| formula | symmetry | case | theory | remark | result |
|---|---|---|---|---|---|
| NbC | Fm-3m | Si on C's site, rich limits set by the pure elements or spontaneous vacancies, ignoring other compounds | optB86b-vdW on r²SCAN geometries | not checked against measurements | dissolution energy of Si from bulk Si (Nb-rich) 3.07 eV; dissolution energy of Si from bulk Si (C-rich) 3.19 eV |
| RhAl | Pm-3m | Ni on Rh's site, rich limits set by the pure elements or spontaneous vacancies, ignoring other compounds | RPBE on r²SCAN geometries | not checked against measurements | dissolution energy of Ni from bulk Ni (Rh-rich) 0.92 eV; dissolution energy of Ni from bulk Ni (Al-rich) -0.67 eV |
| Ti2AlC | P6_3/mmc | Mg_Ti | PBEsol on r²SCAN geometries | not checked against measurements | defect formation energy of dissolved Mg, chemical potentials fixed by bulk Mg and bulk Ti 2.62 eV |
| CuAl2 | I4/mcm | Ca_Al, element-rich limits at μ_i = μ_i(pure element) or where a vacancy formation energy reaches zero, other compounds neglected | PBEsol on r²SCAN geometries | not checked against measurements | dissolution energy of Ca from bulk Ca (Cu-rich) -0.03 eV; dissolution energy of Ca from bulk Ca (Al-rich) 0.24 eV |
| TiTaN2 | I4_1/amd | Rh_Ti, alloy with ordered site occupancies | PBEsol on r²SCAN geometries | not checked against measurements | defect formation energy of dissolved Rh, chemical potentials fixed by bulk Rh and bulk Ti 5.05 eV |
| Ti2CN | I4_1/amd | Ta_Ti, alloy with ordered site occupancies | DFT (r2SCAN) | not checked against measurements | defect formation energy of dissolved Ta, chemical potentials fixed by bulk Ta and bulk Ti 0.92 eV |
| an extra Y atom in amorphous SiO2 with one OH group to six Si | - | charge +1, Fermi level at mid-gap, mean over cells' lowest sites | r²SCAN+rVV10 on r²SCAN geometries | not checked against measurements; the glass is a bond-switching model | insertion energy relative to bulk Y -3.81 eV; E_sol vs. isolated Y atom -8.15 eV |
| MoSi2 | I4/mmm | Cl_i, preferred site, Cl from HCl with H2 evolution | PBEsol on rescaled r²SCAN geometries | not checked against measurements | energy of solution ΔE_sol (ZPE not included) 8.49 eV; energy of solution corrected for zero-point vibrations using r2SCAN frequencies 8.51 eV |
| HfC | Fm-3m | interstitial Fe | optB86b-vdW on r²SCAN geometries | not checked against measurements | heat of solution of Fe from bulk iron 6.13 eV |
| normal-density SiO2 continuous random network generated by bond switching | - | one Cl2 molecule, at the minimum-energy site of one simulation cell, centre 3.1 Å from the closest atom of the guest-free glass, closest contact Cl···O = 3.15 Å | r²SCAN+rVV10 | not checked against measurements; the glass is a bond-switching model | solution energy (relative to the free gas, negative if bound) -0.49 eV; E_sol(with ZPE) − E_sol(without ZPE) 0.02 eV |
| W | Pm-3n | vacancy-trapped boron, B in V_W at the preferred W site, CN = 8 W, vacancy cost included, B supplied by B2H6 with H2 given off | PBEsol on rescaled r²SCAN geometries | not checked against measurements | energy of solution ΔE_sol (ZPE not included) 2.41 eV; energy of solution corrected for zero-point vibrations using r2SCAN frequencies 2.04 eV |
| Mo2C | Pbcn | Y_Mo, element-rich limits at μ_i = μ_i(pure element) or where a vacancy formation energy reaches zero, other compounds neglected | RPBE on r²SCAN geometries | not checked against measurements | dissolution energy of Y from bulk Y (Mo-rich) 0.70 eV; dissolution energy of Y from bulk Y (C-rich) 0.43 eV |
| palladium interstitial in amorphous Ta2N | - | initial guess: largest voids, structure relaxed, mean across sites | DFT (r2SCAN) | not checked against measurements; a learned potential made the glass; the glass settled further at some sites | insertion energy relative to bulk Pd -0.34 eV |
| TiSi2 | Cmcm | Al on Si's site, the lowest of the inequivalent sites, rich limits set by the pure elements or spontaneous vacancies, ignoring other compounds | DFT (r2SCAN) | not checked against measurements | dissolution energy of Al from bulk Al (Ti-rich) -0.83 eV; dissolution energy of Al from bulk Al (Si-rich) -0.12 eV |
| molybdenum interstitial in amorphous GeSe | - | q = +1, E_F = E_g/2 above the VBM, average of the lowest-energy sites of all cells | DD-PBE0 on r²SCAN geometries | not checked against measurements; a learned potential made the glass; an electronic state is unsure | E_sol vs. isolated Mo atom -5.37 eV |
| ZrSi2 | Cmcm | S trapped at a vacancy of Zr, S next to 2 Si and 5 Zr, host Si displaced off the lattice sites, including the vacancy's formation, S taken from H2S with release of H2, removed Zr referred to the pure element | PBEsol on rescaled r²SCAN geometries | not checked against measurements | energy of solution ΔE_sol (ZPE not included) 4.64 eV; energy of solution corrected for zero-point vibrations using r2SCAN frequencies 4.54 eV |